We ran RPBE ΔSCF on r2SCAN+rVV10 geometries on a surface Cu atom (bonded to H and 8 Cu; level with the adsorbate-free surface's top heavy atom; one of 4 alike) beside the adsorbed product of the step H2O → OH* + H* (H2O dissociates at a bond to H) on pristine copper (100) substrate (adsorption density 0.99 nm⁻²) (remark: the product may have lower forms) and found that its core-level Cu 2p3/2 binding energy (from the Fermi level, calibrated to one measured line) is 932.63 eV and its core-level Cu 2p3/2 binding-energy shift (relative to the substrate's own line) is -0.18 eV.